Calculated properties

Calculations on monoclinic Al2GeSiO7 in Cm with r2SCAN+D3(BJ)-ATM yield an average electron effective mass of 0.46 m₀. Calculations on LuInGa2O6 in R3 (+1.6% biaxial strain in the (0001) plane, other dimensions held) with DFT (PBEsol) yield an average electron effective mass of 0.24 m₀. Calculations on Al4Se3S in Cm (on the lattice of Ga4Se3S) with DFT (LDA) (remark: doubtful) yield an average electron effective mass of 0.37 m₀. With rev-vdW-DF2, we obtain for B2NP in P-6m2 (at 6 GPa) an average electron effective mass of 0.09 m₀. Calculations on cubic CsPbBr3 in Pm-3m (shear strain of +1.5% between the [001] and [110] directions) with PBE+SOC yield an average electron effective mass of 0.12 m₀. Calculations on an isolated sheet of CdZnCl4 (ε_biax = +3.6% in plane) with DFT (PBE) yield an average electron effective mass of 0.46 m₀. With DFT (PBE), we obtain for monoclinic GaAl3O6 in Cm an average electron effective mass of 0.33 m₀. With DFT (PBEsol), we obtain for rhombohedral LiNbS3 in R-3 (uniaxial strain ε = -0.75% along [1-100]) (remark: doubtful) an average electron effective mass of 0.83 m₀. With DFT (LDA), we obtain for Mg3Cd4HgSe8 in Pm (-1% biaxial strain in the (010) plane) an average electron effective mass of 0.09 m₀. Calculations on monoclinic Mo4S5Se3 in Pm (+1.6% biaxial strain in (001), no Poisson relaxation) with PBE+D3(BJ) (remark: doubtful) yield an average electron effective mass of 0.69 m₀. With DFT (r2SCAN), we obtain for LaY2AlO6 in Pmn21 an average electron effective mass of 0.53 m₀. With DFT (LDA), we obtain for rhombohedral Ga3BP4 in R3m an average electron effective mass of 0.26 m₀. Calculations on GaAlP2 in P-4m2 (+0.5% biaxial strain in the (001) plane) with revPBE (remark: doubtful) yield an average electron effective mass of 0.20 m₀. Calculations on monoclinic HfO2 (at a pressure of 2.5 GPa) with GLLB-SC yield an average electron effective mass of 1.32 m₀. Calculations on ScAlN2 in C2/m (+1.5% shear strain between [010] and [100]) with DFT (LDA) yield an average electron effective mass of 0.33 m₀. With DFT (PBEsol), we obtain for monoclinic AuSbP2O7 in C2 an average electron effective mass of 1.17 m₀. With DFT (PBE), we obtain for Nowotny–Juza LiZnP (+1% (001) biaxial strain) (remark: doubtful: the result may have an error that comes from the set-up or the analysis) an average electron effective mass of 0.33 m₀. With AM05, we obtain for ScSnSe2I in I-4m2 an average electron effective mass of 0.19 m₀. With DFT (PBE), we obtain for tetragonal Cs2SnCdI6 in P4/m an average electron effective mass of 0.36 m₀. With revTPSS, we obtain for Sn4S7Se in R3m (+2% uniaxial strain along [0001]) an average electron effective mass of 0.44 m₀. With GLLB-SC, we obtain for Ruddlesden-Popper Sr2SnO4 in I4/mmm (+2% biaxial strain in (001), no Poisson relaxation) an average electron effective mass of 0.42 m₀. Calculations on cubic In3BP4 in P-43m with DFT (r2SCAN) yield an average electron effective mass of 0.26 m₀. Calculations on Ge2N2O in Cmc21 (+0.5% biaxial strain in the (001) plane) with PW91 yield an average electron effective mass of 0.33 m₀. Calculations on monoclinic YGa2AlN4 in Pm with DFT (PBEsol) yield an average electron effective mass of 0.19 m₀. Calculations on trigonal GaAl2N3 in P3m1 (-0.75% (10-10) biaxial strain) with DFT (PBE) yield an average electron effective mass of 0.24 m₀. Calculations on BaCaHf2O6 in P4/mmm with AM05 yield an average electron effective mass of 0.48 m₀. Calculations on orthorhombic YScGaN3 in Imm2 with DFT (PBE) yield an average electron effective mass of 0.35 m₀. Calculations on CuGaI4 in I-4 (+0.75% biaxial strain in the (001) plane) with GLLB-SC yield an average electron effective mass of 0.79 m₀. With LDA (VWN), we obtain for tetragonal MgLa2O4 in I4/mmm an average electron effective mass of 0.56 m₀. With DFT (PBE), we obtain for trigonal B3PAsSb in P3m1 an average electron effective mass of 0.33 m₀. With vdW-DF, we obtain for orthorhombic GeF2 in Pnma (uniaxial strain ε = +1.5% along [010]) an average electron effective mass of 1.06 m₀. Calculations on tetragonal In3Al2P5 in I-4m2 (+2% (001) biaxial strain) with r2SCAN+D4 yield an average electron effective mass of 0.25 m₀.